WMoRh6 in P-6m2 by MACE-MPA-0 (machine-learned potential) => shear modulus (VRH average) 149.8 GPa, aggregate Young's modulus Y (VRH) 387.8 GPa, elastic constant C11 551.4 GPa, elastic constant C12 209.8 GPa, elastic constant C13 197.2 GPa, elastic constant C33 523.2 GPa
Al2InP3 in P3m1, constrained to the InAl2As3 lattice by PBE => shear modulus (VRH average) 37.26 GPa, aggregate Young's modulus Y (VRH) 86.44 GPa, elastic constant C11 96.04 GPa, elastic constant C12 18.15 GPa, elastic constant C13 12.12 GPa
SnTiTl4F12 in P-3m1 by MACE-MPA-0 (machine-learned potential) => shear modulus (VRH average) 9.26 GPa, aggregate Young's modulus Y (VRH) 24.86 GPa, elastic constant C11 42.27 GPa, elastic constant C12 25.39 GPa, elastic constant C13 17.41 GPa, elastic constant C33 35.49 GPa
ZrO2 in P42/nmc by PBEsol => shear modulus (VRH average) 76.88 GPa, aggregate Young's modulus Y (VRH) 203.3 GPa, elastic constant C11 372.6 GPa, elastic constant C12 223.3 GPa, elastic constant C13 65.40 GPa; vs experimental value: Young's modulus = 200 GPa (TZP ceramic); ZrO2 (monoclinic, P21/c): shear modulus = 96.3 GPa (polycrystal, 298 K)
Ni9PtFe2 in P4/mmm by MACE-MPA-0 (machine-learned potential) => shear modulus (VRH average) 97.27 GPa, aggregate Young's modulus Y (VRH) 253.1 GPa, elastic constant C11 293.0 GPa, elastic constant C12 172.2 GPa, elastic constant C13 168.6 GPa, elastic constant C33 303.6 GPa
Mg6WSO12 in R-3 by PBEsol => shear modulus (VRH average) 79.22 GPa, aggregate Young's modulus Y (VRH) 202.1 GPa, elastic constant C11 257.8 GPa, elastic constant C12 84.04 GPa, elastic constant C13 104.1 GPa
Al4MoTi in Amm2 by EAM (force field) (remark: doubtful: it relaxed to a cell whose proportions differ from the given one's by over 8%) => shear modulus (VRH average) 18.73 GPa, aggregate Young's modulus Y (VRH) 50.07 GPa
ordered InSb0.25P0.75 in P-43m, constrained to the In4SbAs3 lattice by SevenNet-l3i5 (machine-learned potential) => shear modulus (VRH average) 25.17 GPa, aggregate Young's modulus Y (VRH) 60.33 GPa, elastic constant C11 59.69 GPa, elastic constant C12 20.19 GPa, elastic constant C44 29.60 GPa, νH 0.199
Hg4TeSSe2 in Pm by Stillinger-Weber (force field) => shear modulus (VRH average) 18.06 GPa, aggregate Young's modulus Y (VRH) 48.57 GPa, νH 0.344, aggregate compressional wave velocity VP 3.060 km/s, aggregate shear-wave velocity VS 1.490 km/s, θD from the mean sound velocity 163.0 K
WTiGe2 in Pmm2 by PET-OMat-S (machine-learned potential) => shear modulus (VRH average) 59.66 GPa, aggregate Young's modulus Y (VRH) 158.6 GPa, νH 0.329, aggregate compressional wave velocity VP 4.881 km/s, aggregate shear-wave velocity VS 2.462 km/s, θD from the mean sound velocity 326.8 K
CoPdFeMn in P4mm by PET-OMat-S (machine-learned potential) => shear modulus (VRH average) 51.15 GPa, aggregate Young's modulus Y (VRH) 138.6 GPa, νH 0.355, aggregate compressional wave velocity VP 5.130 km/s, aggregate shear-wave velocity VS 2.432 km/s, θD from the mean sound velocity 344.2 K
ZnO in F-43m by PBE => shear modulus (VRH average) 39.44 GPa, aggregate Young's modulus Y (VRH) 107.3 GPa, elastic constant C11 153.8 GPa, elastic constant C12 114.3 GPa, elastic constant C44 62.46 GPa; vs experimental value: ZnO (P63mc): Young's modulus = 122 GPa (single crystal); ZnO (wurtzite, P63mc): shear modulus = 45.55 GPa (single crystal, 293 K, Hill average from single-crystal constants, ultrasonic pulse)